{"formula": "rock-salt LuBi", "sg": "Fm-3m", "xc": "DFT-PBEsol", "formation energy from the elements [eV atom⁻¹]": -0.76}
{"formula": "USbBi", "sg": "P4/nmm", "case": "(001) biaxial strain, ε = +1.2%", "xc": "DFT-PBEsol", "unit cell dimension a [Å]": 4.405, "unit-cell parameter c [Å]": 8.581, "mass per unit volume [g cm⁻³]": 11.35, "mean nearest-neighbor separation [Å]": 3.074, "minimum distance from Sb to its nearest neighbors [Å]": 3.053, "maximum first-shell bond length around antimony [Å]": 3.149}
{"formula": "Ti₇Ni", "sg": "I4/mmm", "xc": "DFT-HSE06", "remark": "doubtful: it includes the strain energy of another functional's geometry", "formation energy from the elements [eV atom⁻¹]": 0.07}
{"formula": "BaLaNiSbO₆", "sg": "Cm", "xc": "M08-SO", "computed band gap [eV]": 7.28}
{"formula": "In₂Ge₃S₃Te₃", "sg": "R3m", "xc": "MACE-MPA-0 (machine-learned potential)", "remark": "doubtful: it includes the strain energy of another functional's geometry", "formation energy from the elements [eV atom⁻¹]": -0.21}
{"formula": "CrGa", "sg": "P2₁", "case": "lattice parameters set to CrSn values", "xc": "TM", "DOS within ~0.2 eV of E_F [states/eV per atom]": 0.502, "largest on-site spin moment [Bohr magnetons]": 3.628}
{"formula": "PtPd2Au", "sg": "P4/mmm", "xc": "DFT (LDA)", "formation energy from the elements [eV atom⁻¹]": -0.05}
{"formula": "Ti₅Ru₃", "sg": "Im3̄m", "xc": "mBEEF", "magnetic moment [μ_B/atom]": 0.38}
{"formula": "Na₂BiFeO₄", "sg": "P2/m", "xc": "DFT-HSE06", "magnetic moment [μ_B/atom]": 0.00}
{"formula": "Y₃Cu₄Ge₄", "sg": "Immm", "xc": "DFT-r2SCAN", "mean atomic volume [Å^3/atom]": 17.5}
{"formula": "NbRu₄Ge₃", "sg": "Pmmm", "xc": "DFT-r2SCAN", "mass per unit volume [g cm⁻³]": 10.43, "mean nearest-neighbor separation [Å]": 2.630, "unit cell dimension a [Å]": 3.087, "cell length b [Å]": 4.287, "unit-cell parameter c [Å]": 8.600, "average distance from the Nb site to its 8 nearest neighbors [Å]": 2.662}
{"formula": "C2H6S6", "sg": "P21/c", "xc": "HSE06+D3(BJ)", "computed direct band gap [eV]": 1.644, "hole effective mass m_h* harmonically averaged over directions [m_e]": 2.603}
{"formula": "Mg₂Ni₂Si₃", "sg": "C2/m", "case": "at 4 GPa", "xc": "MACE-MPA-0 (machine-learned potential)", "mean atomic volume [Å^3/atom]": 13.7}
{"formula": "Ti₂Co₃Al", "sg": "R3̄m", "xc": "SevenNet-l3i5 (machine-learned potential)", "K_0 [GPa]": 189}
{"formula": "VAu3", "sg": "Pm-3m", "case": "on the lattice of VRh3", "xc": "vdW-DF-C09", "magnetic moment [μ_B/atom]": 0.85}
{"formula": "ZnB₂GeO₆", "sg": "R3̄", "xc": "DFT-PBEsol", "average electron effective mass [m_e]": 0.61}
{"formula": "IrAg7", "sg": "Fm-3m", "xc": "DFT (LDA)", "computed band gap [eV]": 0.00}
{"formula": "Fe₂CoNi", "sg": "P4/mmm", "case": "-4.5% biaxial strain parallel to (110), zero out-of-plane strain", "xc": "DFT-PBEsol", "mean nearest-neighbor separation [Å]": 2.318, "minimum distance from Fe to its nearest neighbors [Å]": 2.318, "maximum first-shell bond length around iron [Å]": 2.811}
{"formula": "Sr₂Au₂TiSe₅", "sg": "C2/m", "xc": "SevenNet-l3i5 (machine-learned potential)", "lowest zone-center optical phonon frequency (negative if imaginary) [cm^-1]": -97.91}
{"formula": "C₆H₂B₂Cl₂O₄", "sg": "P1̄", "case": "at 2 GPa", "xc": "DD-RSH-CAM", "computed band gap [eV]": 5.74}
{"formula": "WMoRuIr5", "sg": "Pmm2", "xc": "DFT-r2SCAN", "formation energy from the elements [eV atom⁻¹]": -0.29}
{"formula": "MgCo3V4O12", "sg": "Im-3", "xc": "DFT-HSE06", "remark": "doubtful: the run may have ended in a false, metastable or unconverged electronic or spin state", "magnetic moment [μ_B/atom]": 0.35}
{"formula": "Ru4CoNi3", "sg": "Imm2", "case": "at 10 GPa", "xc": "BEEF-vdW", "magnetic moment [μ_B/atom]": 0.14}
{"formula": "MnTaSe₃", "sg": "P2₁/m", "case": "at 2 GPa", "xc": "DFT-HSE06", "DOS within ~0.2 eV of E_F [states/eV per atom]": 0.454, "largest on-site spin moment [Bohr magnetons]": 4.085}
{"formula": "CrCu₃", "sg": "Pm3̄m", "case": "lattice parameters set to CrIr₃ values", "xc": "DFT-r2SCAN", "K_0 [GPa]": 81}
{"formula": "In₂Al₃AsSb₄", "sg": "R3m", "xc": "HISS", "computed band gap [eV]": 0.89}
{"formula": "Zr₅TeS₃", "sg": "Cm", "xc": "DFT-r2SCAN", "DOS within ~0.2 eV of E_F [states/eV per atom]": 0.622}
{"formula": "columbium carbide", "sg": "P6₃/mmc", "xc": "TPSS", "DOS within ~0.4 eV of E_F [states/eV per atom]": 0.386}
{"formula": "TiPtIn", "sg": "P63/mmc", "xc": "DFT-PBEsol", "formation energy from the elements [eV atom⁻¹]": -0.59}
{"formula": "CsYMnCl6", "sg": "P-31c", "xc": "PET-OMat-S (machine-learned potential)", "K_0 [GPa]": 14}
{"formula": "HfWZr₂C₄", "sg": "R3̄m", "xc": "PET-MAD-S 1.6 (machine-learned potential)", "formation energy from the elements [eV atom⁻¹]": -0.80}
{"formula": "PbH₃Br", "sg": "Cmc2₁", "case": "at 7.5 GPa", "xc": "HSE06+D3", "mean atomic volume [Å^3/atom]": 14.6}